RPBE + dilute-defect thermodynamics predicts that Cu3Al [Pmmn] (0.2 at.% off stoichiometry on the Cu-rich side, lattice constants a < b) (remark: the same calculation in r2SCAN missed its lab check on diffusion in compounds; a lower path may exist) has an effective activation energy at 300 °C of diffusion by the Al antisite-vacancy pair, formation plus migration (along c) of 2.22 eV, an effective activation energy at 300 °C of diffusion by the Cu antisite-vacancy pair, formation plus migration (along c) of 1.89 eV and an effective activation energy at 300 °C of diffusion by the divacancy, formation plus migration (along c) of 2.77 eV.